At the ωB97M-V/C-PCM//B3LYP-D4 level, In-As bond oxidation by H$_{2}$O$_{2}$ + H$_{3}$O⁺ (aqueous, In(OH)$_{2}$(H$_{2}$O)-AsH$_{2}$ cluster as a model for InAs) (3 further explicit waters, etchant at 1 mol/L, its parts already together, a second alternative to the lowest path found, multistep oxidation) (remark: this method missed its lab check; probably too high, as this functional overestimates saddles with a long O-O bond; the metal has fewer neighbors than in many solids, so may react far more easily than its film; the metal may hold too few waters; ωB97M-V's barriers on metals are below measured ones) shows a Gibbs energy barrier at 25 °C (largest rise from the reactants or any minimum reached first) of 121.1 kJ/mol. At the LC-ωPBE-D3(BJ)/SMD//B3LYP-D4 level, aqueous Ge-Si oxidation by CH3CO3H (SiGe cluster model: GeH(SiH$_{3}$)$_{2}$-SiH$_{3}$) (+3 explicit H₂O, c(etchant) = 1 mol/L, stepwise oxidation, alternative to the most favorable path found) (remark: this method missed its lab check; rough, as a constrained structure stands in for a saddle; ωB97M-V's barriers for Ge and SiGe are far above those from measured etch rates) shows a Gibbs energy barrier at 25 °C (largest rise from the reactants or any minimum reached first) of 123.6 kJ/mol. At the PBE0-D3(BJ)/SMD//B3LYP-D4 level, the aqueous Si-O bond cleavage of Si(OH)F$_{2}$-OH by HF plus H$_{3}$PO$_{4}$ (3 additional explicit water molecules, 1 M preassociated etchant, associative pathway) (remark: this method missed its lab check) shows a Gibbs energy barrier at 25 °C (largest rise from the reactants or any minimum reached first) of 34.5 kJ/mol and a log10 of the Eyring rate per bond in s⁻¹ (25 °C, 1 mol/L of preassociated etchant) of 6.8. At the PBE0-D3(BJ)/SMD//B3LYP-D4 level, the aqueous oxidation of the Si-H bond of Si(OSiH3)(SiH3)2-H (a cluster model of silicon's native oxide) by H2O2 with HCl (3 further explicit waters, etchant at 1 mol/L, its parts already together, multistep oxidation) (remark: this method missed its lab check) shows a Gibbs energy barrier at 25 °C (largest rise from the reactants or any minimum reached first) of 105.5 kJ/mol and a log10 of the Eyring rate per bond in s⁻¹ (25 °C, 1 mol/L of preassociated etchant) of -5.7. At the PBE0-D3(BJ)/SMD//B3LYP-D4 level, Ge-O bond breaking by acid hydrolysis (H$_{3}$O⁺, aqueous) in the GeH(SiH$_{3}$)$_{2}$-OH cluster model of SiGe (3 additional explicit H₂O, etchant at 1 mol L⁻¹, associative reaction path) (remark: this method missed its lab check) shows a Gibbs energy barrier at 25 °C (largest rise from the reactants or any minimum reached first) of 27.4 kJ/mol and a log10 of the Eyring rate per bond in s⁻¹ (25 °C, 1 mol/L of etchant) of 8.0. At the LC-ωPBE-D3(BJ)/SMD//B3LYP-D4 level, H$_{3}$PO$_{4}$ attack on a Si(OH)$_{3}$-OSi(OH)$_{3}$ cluster representing SiO$_{2}$ with Si–O bond rupture in aqueous medium (etchant at 1 mol/L, no additional explicit waters, associative path other than the lowest found) (remark: this method missed its lab check) shows a Gibbs energy barrier at 25 °C (largest rise from the reactants or any minimum reached first) of 88.8 kJ/mol. According to ωB97M-V/C-PCM//B3LYP-D4, the NH$_{3}$-aided breaking of the Si-Si bond by H2O under aqueous conditions in silicon modeled as the cluster SiF$_{3}$-SiH$_{3}$ (3 additional explicit waters, etchant concentration 1 mol/L, associative mechanism, alternative to the lowest-energy path located) (remark: this method missed its lab check) has a Gibbs energy barrier at 25 °C (largest rise from the reactants or any minimum reached first) of 74.1 kJ/mol. At the ωB97M-V/SMD//B3LYP-D4 level, H$_{3}$PO$_{4}$-mediated Ge–O bond cleavage in Ge(GeH$_{3}$)$_{3}$–OGeH$_{3}$ in water, a cluster model of germanium's native oxide (adduct-free direct alternative to the lowest reaction path identified, at 1 M etchant with 3 more explicit waters) (remark: this method missed its lab check) shows a Gibbs energy barrier at 25 °C (largest rise from the reactants or any minimum reached first) of 59.8 kJ/mol. According to ωB97M-V/SMD//B3LYP-D4, Zr silicate Zr-O scission by HF$_{2}$⁻ (Zr(OSiH$_{3}$)$_{2}$(OH)-OSiH$_{3}$ cluster, aqueous phase) (alternative path (not the lowest found) with the incoming ligand adding to the metal first, 3 extra explicit waters, 1 M etchant) (remark: this method missed its lab check; the metal has fewer neighbors than in many solids, so may react far more easily than its film; the metal may hold too few waters; ωB97M-V's barriers on metals are below measured ones; forms with a further bridge, which can be much lower, were left out) has a Gibbs energy barrier at 25 °C (largest rise from the reactants or any minimum reached first) of 79.2 kJ/mol. At the ωB97M-V/SMD//B3LYP-D4 level, the attack of OH⁻, accompanied by N(CH$_{3}$)$_{4}$⁺, that cleaves the Ge–Si bond of GeH$_{2}$(OH)-SiH$_{3}$ (a molecular model of SiGe) in water (3 additional explicit water molecules, 1 M preassociated etchant, associative pathway) (remark: this method missed its lab check; ωB97M-V's barriers for Ge and SiGe are far above those from measured etch rates) shows a Gibbs energy barrier at 25 °C (largest rise from the reactants or any minimum reached first) of 82.8 kJ/mol and a log10 of the Eyring rate per bond in s⁻¹ (25 °C, 1 mol/L of preassociated etchant) of -1.7. According to DLPNO-CCSD(T)/CBS//B3LYP-D4 plus ωB97M-V/SMD solvation, the hydrolysis of the Si-Si bond in SiH$_{2}$(SiH$_{3}$)-SiH$_{3}$ (a cluster model of silicon) in aqueous solution (no further explicit solvent waters, etchant at 1 M, direct pathway, no adduct) (remark: this method missed its lab check) has a Gibbs energy barrier at 25 °C (largest rise from the reactants or any minimum reached first) of 189.3 kJ/mol and a log10 of the Eyring rate per bond in s⁻¹ (25 °C, in pure water) of -20.4. According to LC-ωPBE-D3(BJ)/SMD//B3LYP-D4, the cleavage of the Sn–O bond by aqueous HF$_{2}$⁻ in the Sn(OH)$_{3}$-OSn(OH)$_{3}$ cluster model of SnO$_{2}$ (alternative path (not the lowest found) with the incoming ligand adding to the metal first, 4 extra explicit waters, 1 M etchant) (remark: this method missed its lab check; the metal has fewer neighbors than in many solids, so may react far more easily than its film; the metal may hold too few waters; ωB97M-V's barriers on metals are below measured ones; forms with a further bridge, which can be much lower, were left out) has a Gibbs energy barrier at 25 °C (largest rise from the reactants or any minimum reached first) of 60.6 kJ/mol. According to r²SCAN-D4/SMD//B3LYP-D4, aqueous Si–N bond cleavage in Si(NHSiH$_{3}$)(OH)$_{2}$-NHSiH$_{3}$ (Si3N4 cluster model) by H2O with the assistance of NH$_{3}$ (3 additional explicit H₂O, etchant at 1 mol L⁻¹, associative reaction path) (remark: this method missed its lab check; ωB97M-V's Si-N barriers are far below those from measured etch rates) has a Gibbs energy barrier at 25 °C (largest rise from the reactants or any minimum reached first) of 50.2 kJ/mol and a log10 of the Eyring rate per bond in s⁻¹ (25 °C, 1 mol/L of etchant) of 4.0. According to r²SCAN-D4/SMD//B3LYP-D4, the aqueous oxidation of the Ge-Ge bond of GeH3-GeH3 (a cluster model of germanium) by H2SO5 (3 extra waters included explicitly, relative to the preassociated etchant at 1 M, single-step oxidation path) (remark: this method missed its lab check; B3LYP-D4 and ωB97M-V disagree, so the saddle may be misplaced; ωB97M-V's barriers for Ge and SiGe are far above those from measured etch rates) has a Gibbs energy barrier at 25 °C (largest rise from the reactants or any minimum reached first) of 89.5 kJ/mol and a log10 of the Eyring rate per bond in s⁻¹ (25 °C, 1 mol/L of preassociated etchant) of -2.9. According to DLPNO-CCSD(T)/CBS//B3LYP-D4 plus ωB97M-V/SMD solvation, Si–C bond cleavage in the low-k organosilicate cluster model Si(OH)F$_{2}$–CH$_{3}$ by two HF molecules in aqueous solution (3 additional explicit water molecules, 1 M preassociated etchant, associative pathway) (remark: this method missed its lab check; B3LYP-D4 and ωB97M-V disagree, so the saddle may be misplaced) has a Gibbs energy barrier at 25 °C (largest rise from the reactants or any minimum reached first) of 147.7 kJ/mol and a log10 of the Eyring rate per bond in s⁻¹ (25 °C, 1 mol/L of preassociated etchant) of -13.1. At the r²SCAN-D4/SMD//B3LYP-D4 level, H$_{3}$PO$_{4}$ attack on a Zn(OH)(H$_{2}$O)$_{2}$-SH cluster representing ZnS with Zn–S bond rupture in aqueous medium (3 further explicit waters, etchant at 1 mol/L, a second alternative to the lowest path found, a path on which the metal first binds the new group) (remark: this method missed its lab check; the metal has fewer neighbors than in many solids, so may react far more easily than its film; the metal may hold too few waters; ωB97M-V's barriers on metals are below measured ones) shows a Gibbs energy barrier at 25 °C (largest rise from the reactants or any minimum reached first) of 55.6 kJ/mol. At the LC-ωPBE-D3(BJ)/SMD//B3LYP-D4 level, the aqueous cleavage of the Si-O bond of Si(C(CH3)3)(OH)2-OSiH3 (a cluster model of a low-k film or a silane's monolayer) by H3PO4 (3 further explicit waters, etchant at 1 mol/L, associative path) (remark: this method missed its lab check) shows a Gibbs energy barrier at 25 °C (largest rise from the reactants or any minimum reached first) of 98.6 kJ/mol and a log10 of the Eyring rate per bond in s⁻¹ (25 °C, 1 mol/L of etchant) of -4.5. According to PBE0-D3(BJ)/SMD//B3LYP-D4, hydrolytic cleavage of the aluminum–nitrogen bond of the AlN model compound AlCl2(H2O)-NHAl(OH)2(H2O) by H3O⁺ in aqueous acid (microsolvated by 3 additional H2O, c(etchant) = 1 mol/L, bond hydrolysis) (remark: this method missed its lab check; the metal has fewer neighbors than in many solids, so may react far more easily than its film; the metal may hold too few waters; ωB97M-V's barriers on metals are below measured ones; forms with a further bridge, which can be much lower, were left out) has a Gibbs energy barrier at 25 °C (largest rise from the reactants or any minimum reached first) of 55.2 kJ/mol and a log10 of the Eyring rate per bond in s⁻¹ (25 °C, 1 mol/L of etchant) of 3.1. At the ωB97M-V/C-PCM//B3LYP-D4 level, HF attack on a Ge(OH)$_{3}$-OGe(OH)$_{3}$ cluster representing GeO$_{2}$ with Ge–O bond rupture in aqueous medium (6 additional explicit H₂O, etchant at 1 mol L⁻¹, associative reaction path) (remark: this method missed its lab check) shows a Gibbs energy barrier at 25 °C (largest rise from the reactants or any minimum reached first) of 22.5 kJ/mol and a log10 of the Eyring rate per bond in s⁻¹ (25 °C, 1 mol/L of etchant) of 8.9. According to ωB97M-V/SMD//B3LYP-D4, the aqueous cleavage of the Si-O bond of Si(CH3)(OH)2-OSiH3 (a cluster model of a low-k organosilicate) by HF2⁻ (1 further explicit water, etchant at 1 mol/L, associative path) (remark: this method missed its lab check; with so few waters the barrier may be far off) has a Gibbs energy barrier at 25 °C (largest rise from the reactants or any minimum reached first) of 52.6 kJ/mol, a log10 of the Eyring rate per bond in s⁻¹ (25 °C, 1 mol/L of etchant) of 3.6 and a log10 of the second-order Eyring rate constant per bond in L mol⁻¹ s⁻¹ (25 °C, dilute limit) of 3.6. According to r²SCAN-D4/SMD//B3LYP-D4, the cleavage of the Si–Ge bond by aqueous OH⁻ in the SiH$_{2}$(GeH$_{3}$)-GeH$_{3}$ cluster model of SiGe (1 extra explicit H2O, 1 M etchant, associative mechanism) (remark: this method missed its lab check; with so few waters the barrier may be far off; ωB97M-V's barriers for Ge and SiGe are far above those from measured etch rates) has a Gibbs energy barrier at 25 °C (largest rise from the reactants or any minimum reached first) of 37.9 kJ/mol and a log10 of the Eyring rate per bond in s⁻¹ (25 °C, 1 mol/L of etchant) of 6.2. According to r²SCAN-D4/SMD//B3LYP-D4, HF-induced Si–Si bond scission in the silicon model cluster SiH$_{2}$(SiH$_{3}$)–SiH$_{3}$ in the aqueous phase (4 additional explicit waters, etchant concentration 1 mol/L, associative mechanism, alternative to the lowest-energy path located) (remark: this method missed its lab check) has a Gibbs energy barrier at 25 °C (largest rise from the reactants or any minimum reached first) of 108.6 kJ/mol. According to DLPNO-CCSD(T)/CBS//B3LYP-D4 plus ωB97M-V/SMD solvation, the aqueous cleavage of the Si-Si bond of SiH2(NH2)-SiH3 (a cluster model of silicon-rich nitride) by F⁻ (3 additional explicit waters, etchant concentration 1 mol/L, associative mechanism, alternative to the lowest-energy path located) (remark: this method missed its lab check; rough, as a constrained structure stands in for a saddle) has a Gibbs energy barrier at 25 °C (largest rise from the reactants or any minimum reached first) of 79.4 kJ/mol. According to r²SCAN-D4/SMD//B3LYP-D4, the aqueous oxidation of the Ge-Si bond of GeH2(SiH3)-SiH3 (a cluster model of SiGe) by H2O2 with H3O⁺ (3 further explicit waters, etchant at 1 mol/L, its parts already together, one-step oxidation) (remark: this method missed its lab check; another saddle is lower in this method; ωB97M-V's barriers for Ge and SiGe are far above those from measured etch rates) has a Gibbs energy barrier at 25 °C (largest rise from the reactants or any minimum reached first) of 97.6 kJ/mol and a log10 of the Eyring rate per bond in s⁻¹ (25 °C, 1 mol/L of preassociated etchant) of -4.3. At the PBE0-D3(BJ)/SMD//B3LYP-D4 level, the aqueous cleavage of the Si-O bond of Si(OH)-O at a corner of the cube Si8O12, whose other corners bear H (a cluster model of SiO2) by water (helped by H3PO4) (3 further explicit waters, etchant at 1 mol/L, associative path) (remark: this method missed its lab check) shows a Gibbs energy barrier at 25 °C (largest rise from the reactants or any minimum reached first) of 92.1 kJ/mol and a log10 of the Eyring rate per bond in s⁻¹ (25 °C, 1 mol/L of etchant) of -3.3. At the ωB97M-V/C-PCM//B3LYP-D4 level, aqueous Si–N bond cleavage in Si(NHSiH$_{3}$)$_{2}$F-NHSiH$_{3}$ (Si3N4 cluster model) by H2O with the assistance of H$_{2}$SO$_{4}$ (3 additional explicit water molecules, 1 M preassociated etchant, associative pathway) (remark: this method missed its lab check; another of the molecules may react from a side branch more easily; ωB97M-V's Si-N barriers are far below those from measured etch rates) shows a Gibbs energy barrier at 25 °C (largest rise from the reactants or any minimum reached first, even off the path) of 59.4 kJ/mol and a log10 of the Eyring rate per bond in s⁻¹ (25 °C, 1 mol/L of preassociated etchant) of 2.4. At the LC-ωPBE-D3(BJ)/SMD//B3LYP-D4 level, Si–Si bond cleavage in the silicon cluster model SiH$_{2}$(OH)-SiH$_{3}$ by OH⁻ in the presence of N(CH$_{3}$)$_{4}$⁺ in aqueous solution (3 additional explicit water molecules, 1 M preassociated etchant, associative pathway) (remark: this method missed its lab check) shows a Gibbs energy barrier at 25 °C (largest rise from the reactants or any minimum reached first) of 56.4 kJ/mol and a log10 of the Eyring rate per bond in s⁻¹ (25 °C, 1 mol/L of preassociated etchant) of 2.9. At the ωB97M-V/SMD//B3LYP-D4 level, the aqueous cleavage of the Si-H bond of SiH(CH3)2-H (a cluster model of hydrogen-rich SiC or SiCO) by HF (microsolvated by 3 additional H2O, c(etchant) = 1 mol/L, direct path without an adduct) (remark: this method missed its lab check) shows a Gibbs energy barrier at 25 °C (largest rise from the reactants or any minimum reached first) of 107.1 kJ/mol, a log10 of the Eyring rate per bond in s⁻¹ (25 °C, 1 mol/L of etchant) of -6.0 and a log10 of the second-order Eyring rate constant per bond in L mol⁻¹ s⁻¹ (25 °C, dilute limit) of -6.0. According to ωB97M-V/C-PCM//B3LYP-D4, the cleavage of the Si–O bond in Si(CH$_{2}$Cl)(CH$_{3}$)$_{2}$-OSiH$_{3}$ (a model cluster for a silylated oxide or low-k dielectric) by aqueous HF$_{2}$⁻ (3 additional explicit H₂O, etchant at 1 mol L⁻¹, associative reaction path) (remark: this method missed its lab check) has a Gibbs energy barrier at 25 °C (largest rise from the reactants or any minimum reached first) of 81.1 kJ/mol and a log10 of the Eyring rate per bond in s⁻¹ (25 °C, 1 mol/L of etchant) of -1.4. At the ωB97M-V/C-PCM//B3LYP-D4 level, the aqueous cleavage of the Si-O bond of Si(OH)3-OGe(OH)3 (a cluster model of SiGe's oxide) by two HF (3 additional explicit water molecules, 1 M preassociated etchant, associative pathway) (remark: this method missed its lab check; a lower path may exist) shows a Gibbs energy barrier at 25 °C (largest rise from the reactants or any minimum reached first) of 57.8 kJ/mol and a log10 of the Eyring rate per bond in s⁻¹ (25 °C, 1 mol/L of preassociated etchant) of 2.7. According to ωB97M-V/C-PCM//B3LYP-D4, aqueous-phase HF attack cleaving the B–O linkage of a B(OH)$_{2}$-OSi(OH)$_{3}$ cluster representing borosilicate glass (4 additional explicit H₂O, etchant at 1 mol L⁻¹, associative reaction path) (remark: this method missed its lab check) has a Gibbs energy barrier at 25 °C (largest rise from the reactants or any minimum reached first) of 56.7 kJ/mol and a log10 of the Eyring rate per bond in s⁻¹ (25 °C, 1 mol/L of etchant) of 2.9. According to r²SCAN-D4/SMD//B3LYP-D4, the aqueous cleavage of the Si-H bond of SiH(GeH3)F-H (a cluster model of SiGe) by OH⁻ (3 further explicit waters, etchant at 1 mol/L, associative path) (remark: this method missed its lab check; rough, as its top isn't a saddle) has a Gibbs energy barrier at 25 °C (largest rise from the reactants or any minimum reached first) of 32.7 kJ/mol and a log10 of the Eyring rate per bond in s⁻¹ (25 °C, 1 mol/L of etchant) of 7.1.